Simulation summary

rev-vdW-DF2 run on OH* on Ir(111) finished: net atoms-in-molecules (AIM) charge of the adsorbate = -0.39 e, change in work function due to adsorption of one adsorbate per 1.03 nm² = -0.20 eV, top harmonic vibrational frequency of the adsorbed species = 3523 1/cm
rev-vdW-DF2 run on Hf(HI)NI2 adsorbed on Hf/N-terminated HfN(100) finished: net atoms-in-molecules (AIM) charge of the adsorbate = -0.97 e, change in work function due to adsorption of one adsorbate per 1.03 nm² = 0.70 eV, top harmonic vibrational frequency of the adsorbed species = 1700 1/cm
rev-vdW-DF2 run on CHCHC on CH3C-precovered Rh(111) (4.0 CH3C/nm²), 1.01 nm² cell finished: net atoms-in-molecules (AIM) charge of the adsorbate = -0.54 e, change in surface work function after adsorption = -0.20 eV, top harmonic vibrational frequency of the adsorbed species = 2996 1/cm
r²SCAN+rVV10 run on atomic H adsorbed on aminated monoclinic HfO2(001), with 3.8 bridging NH2 and 3.8 bridging OH per nm², coverage 0.95 per nm² (remark: a self-trapped state could be lower; the gap nearly closes, so it's sensitive to the cell and method; the surface is metastable, as it has a lower form; a bond of the surface opens) finished: net QTAIM charge of the adsorbate = 0.45 e, ΔE_vac on adsorption = -0.66 eV, absolute Hirshfeld spin moment of the adsorbate = 0.00 μ_B
r²SCAN+rVV10 run on C2H6 adsorbed on Mo(110), with half a layer of O in threefold hollows (2×1), coverage 0.89 per nm², intact finished: net QTAIM charge of the adsorbate = -0.01 e, Φ(with adsorbate) − Φ(without adsorbate) = -0.27 eV
r²SCAN+rVV10 run on C2H4 on pristine rutile-type SnO2(110), coverage 0.78 per nm², intact finished: net QTAIM charge of the adsorbate = 0.26 e, ΔE_vac on adsorption = -0.60 eV
r²SCAN+rVV10 run on (benzene)(1,3-cyclohexadiene)ruthenium adsorbed on amorphous Si3N4 with 4.3 NH2 and 4.3 NH per nm², coverage 0.86 per nm², intact (remark: one small patch, and a learned potential made the glass; the surface is metastable, as it has a lower form) finished: net QTAIM charge of the adsorbate = -0.01 e, ΔE_vac on adsorption = -0.08 eV
r²SCAN+rVV10 run on MeSO3H adsorbed on Ru(0001), with a full layer of H in fcc hollows, coverage 0.99 per nm², intact finished: net QTAIM charge of the adsorbate = -0.05 e, Φ(with adsorbate) − Φ(without adsorbate) = 0.61 eV
rev-vdW-DF2 run on Si-terminated C49-TiSi2(021) slab (cell edges a < c < b) with adsorbed CH3O finished: net atoms-in-molecules (AIM) charge of the adsorbate = -0.80 e, change in work function due to adsorption of one adsorbate per 1.36 nm² = -0.43 eV, top harmonic vibrational frequency of the adsorbed species = 3032 1/cm
rev-vdW-DF2 run on CH2CC on Al/Co-terminated CoAl(110) finished: net atoms-in-molecules (AIM) charge of the adsorbate = -0.96 e, change in work function due to adsorption of one adsorbate per 0.91 nm² = -0.27 eV, top harmonic vibrational frequency of the adsorbed species = 3124 1/cm
rev-vdW-DF2 run on atomic H adsorbate on Si-terminated t-MoSi2(112) with 12.1 preadsorbed Si/nm², 1.24 nm² cell (remark: the surface itself rearranges; the layer rearranges into a lower form than its reference) finished: net atoms-in-molecules (AIM) charge of the adsorbate = -0.63 e, change in surface work function after adsorption = -0.22 eV, top harmonic vibrational frequency of the adsorbed species = 2037 1/cm
r²SCAN+rVV10 run on GeH4 adsorbed on bare Ge(100), with buckled dimers (p(2×2)), coverage 0.78 per nm², intact (remark: at best metastable, as a reacted form is lower in r2SCAN+rVV10) finished: net QTAIM charge of the adsorbate = 0.05 e, ΔE_vac on adsorption = -0.33 eV